## bare amorphous Al2O3, reaction Al(HCOO)2* + HCOOH(g) → Al(HCOO)3* + H* (on O) at a top Al atom (originally bonded to 3 O), 1.11 nm² cell
HSE06-D3(BJ)//r2SCAN+rVV10 results
remark: not checked against measurements; one patch of a glass that a learned potential made
ΔE_uptake of the ligand: -1.39 eV

## alpha-AlF3 (01-12) slab with one surplus AlF3 formula unit on the surface, reaction Al(HCOO)2* + F* + HCOOH(g) → Al(HCOO)3* + HF(g) at the added Al atom (originally bonded to 5 F), 1.92 nm² cell
ωB97M-V//r2SCAN+rVV10 results
remark: not checked against measurements; a state may be metastable
ΔE_uptake of the ligand: 0.29 eV

## surface-chlorinated monoclinic HfO2(-111) (Cl coverage: 9.2 atoms/nm²), reaction Hf(C2H5)3* + Cl* + C2H6(g) → Hf(C2H5)4* + HCl(g) at a top Hf atom (originally bonded to 4 O and 3 Cl), 1.31 nm² cell
RPBE//r2SCAN+rVV10 results
remark: not checked against measurements; includes the strain of a crowded layer; may include a rearrangement of the surface
ΔE_uptake of the ligand: 3.22 eV